{"compound": "Al_Si at the a-Zr0.50Si0.50/Si contact (plane 2, site 3, 4 Si neighbours, sample 1)", "method": "r2SCAN", "dopant-induced volume change [Å^3]": -0.619, "post-dopant-removal residual energy [eV]": 0.0014, "unsigned residual change in volume following dopant removal [Å^3]": 0.23}
{"compound": "C for Si in plane 3 (site 1, with 3 Ge and 1 Si as neighbours) at a contact of amorphous Ti0.50(Si,Ge)0.50 on Si0.5Ge0.5, sample 17", "method": "r2SCAN", "dopant-induced volume change [Å^3]": -13.0, "post-dopant-removal residual energy [eV]": -3e-05, "unsigned residual change in volume following dopant removal [Å^3]": 0.30}
{"compound": "interstitial P in the amorphous film of an a-Ni0.50Si0.50/Si contact (site 2, 1 Ni and 6 Si neighbors, sample 3)", "method": "r2SCAN", "dopant-induced volume change [Å^3]": 11.1, "post-dopant-removal residual energy [eV]": 0.00075, "unsigned residual change in volume following dopant removal [Å^3]": 0.19}
{"compound": "interstitial Al in the amorphous film of an a-Ti0.50Si0.50/Si contact (site 1, 2 Ti and 6 Si neighbors, wide sample 3)", "method": "r2SCAN", "dopant-induced volume change [Å^3]": 16.6, "post-dopant-removal residual energy [eV]": 0.0022, "unsigned residual change in volume following dopant removal [Å^3]": 0.0070}
{"compound": "B_Si defect coordinated to 1 Ge and 3 Si at site 1 in plane 3 of Si0.5Ge0.5/a-Ti0.50(Si,Ge)0.50 junction sample 13", "method": "r2SCAN", "dopant-induced volume change [Å^3]": -14.7, "post-dopant-removal residual energy [eV]": 0.00040, "unsigned residual change in volume following dopant removal [Å^3]": 0.080}
{"compound": "aluminum dopant on germanium site 15 (surrounded by 5 Ti, 2 Ge and 2 Si) in an amorphous Ti0.50(Si,Ge)0.50 contact layer on Si0.5Ge0.5 (wide sample 4)", "method": "r2SCAN", "dopant-induced volume change [Å^3]": -2.91, "post-dopant-removal residual energy [eV]": 8e-05, "unsigned residual change in volume following dopant removal [Å^3]": 0.14}
{"compound": "Sb_Si at the a-Pt0.50Si0.50/Si contact (plane 2, site 1, 4 Si neighbours, sample 1)", "method": "r2SCAN", "dopant-induced volume change [Å^3]": 7.95, "post-dopant-removal residual energy [eV]": 0.00087, "unsigned residual change in volume following dopant removal [Å^3]": 0.027}
{"compound": "S in a void of the film (site 1, with 1 Ti, 3 Ge and 3 Si as neighbours) at a contact of amorphous Ti0.50(Si,Ge)0.50 on Si0.5Ge0.5, wide sample 3", "method": "r2SCAN", "dopant-induced volume change [Å^3]": 10.2, "post-dopant-removal residual energy [eV]": 0.63, "unsigned residual change in volume following dopant removal [Å^3]": 2.7}
{"compound": "Se_Si at the a-Ti0.50Si0.50/Si contact (plane 3, site 1, 4 Si neighbours, wide sample 7)", "method": "r2SCAN", "remark": "the film changed", "dopant-induced volume change [Å^3]": -2.98, "post-dopant-removal residual energy [eV]": -0.22, "unsigned residual change in volume following dopant removal [Å^3]": 19}
{"compound": "Sb for Si in plane 2 (site 4, with 3 Ti and 2 Si as neighbours) at a contact of amorphous Ti0.50Si0.50 on Si, sample 11", "method": "r2SCAN", "dopant-induced volume change [Å^3]": 7.12, "post-dopant-removal residual energy [eV]": 0.00011, "unsigned residual change in volume following dopant removal [Å^3]": 0.031}
{"compound": "substitutional Sn on Ge site 4, coordinated by 1 Ti, 3 Ge and 1 Si, in atomic layer 2 of the Si0.5Ge0.5/amorphous Ti0.33(Si,Ge)0.67 interface (sample 4)", "method": "r2SCAN", "dopant-induced volume change [Å^3]": 6.19, "post-dopant-removal residual energy [eV]": 0.00044, "unsigned residual change in volume following dopant removal [Å^3]": 0.24}
{"compound": "As impurity occupying Si site 3 in atomic plane 2 of an amorphous Ti0.62(Si,Ge)0.38 contact to Si0.5Ge0.5 (sample 2, neighbouring atoms: 1 Ti, 2 Ge and 2 Si)", "method": "r2SCAN", "dopant-induced volume change [Å^3]": 2.38, "post-dopant-removal residual energy [eV]": 0.0015, "unsigned residual change in volume following dopant removal [Å^3]": 0.70}